Computed values

| Crystal | System | Method | Remark | Result |
|---|---|---|---|---|
| methylated a-SiO2 (SiOCH model) with 2.8 Si-CH3 and 1.4 OH per nm² | reaction O-H* + CCTBA → O-Co2(CO)6(C6H10·H)* (CCTBA = dicobalt hexacarbonyl tert-butylacetylene), 1.45 nm² surface unit cell | rev-vdW-DF2//r2SCAN+rVV10 | not checked against measurements; one patch of a glass that a learned potential made; the slab may have a lower form | reaction energy before product desorption, relative to the separated reactants 0.35 eV |
| m-HfO2(-111) with surface hydroxyls present as bridging OH (2.3 nm⁻²) and terminal OH (2.3 nm⁻²) | reaction MoOCl4 → MoOCl3* + Cl*, 1.31 nm² surface unit cell | optB88-vdW//r2SCAN+rVV10 | not checked against measurements; other bonds change too | reaction energy before product desorption, relative to the separated reactants -2.50 eV |
| bare TiN(100) | reaction [C6H6N]* + ZrCp(NMe2)3 → NMe2* + [C6H6N]Zr(C5H5)(NMe2)2* (ZrCp(NMe2)3 = (cyclopentadienyl)tris(dimethylamido)zirconium) at a full inhibitor layer of aniline (bound by aniline → C6H6N* + ½ H2; 4.5 per nm²), less one molecule per cell,, 1.78 nm² cell | r2SCAN+rVV10 | - | shorter of the two reacting Zr-N distances at the TS 2.90 Å; longer of the two Zr-N distances involved in the reaction at the transition state 3.19 Å; reacting N-Ti distance at the transition state 2.30 Å |
| bare W(110) | dimethylbis(methylcyclopentadienyl)hafnium adsorbed on a full inhibitor layer of bis(dimethylamino)dimethylsilane (bound by SiMe2(NMe2)2 → SiC4H12N* + C2H6N*; 1.3 per nm²), 1.48 nm² cell | optB88-vdW//r2SCAN+rVV10 | not checked against measurements | energy change on adsorption of the intact molecule (negative if bound) -0.84 eV |